At the r2SCAN + transition-state theory with a kT/h prefactor level, a Si dangling bond (backed by two Si and one Ge, a model of the Pb1 centre) near the interface of Si0.5Ge0.5(001)/SiO2 interface with Si0.5Ge0.5 pseudomorphically strained to Si (1.0 Å into the Si0.5Ge0.5 from interface 1, total charge +1, reaction: Si-H + H on an anion → bare Si + H2) (remark: one path at one site in one model; the products have a lower arrangement; a lower spin state wasn't relaxed; the same calculation in HSE06 missed its lab check) shows a log10 kr (s⁻¹, ZPE-corrected, T = 125 °C) of 7.6 and a log10 kr (s⁻¹, ZPE-corrected, T = 400 °C) of 10.0.